Calculated properties

* VRu₄Ge₃ in I4/mmm, (100)-oriented surface, d_slab = 8.4 Å: HSE (remark: doubtful: it includes the strain energy of another functional's geometry) γ_surf 1.79 J m⁻²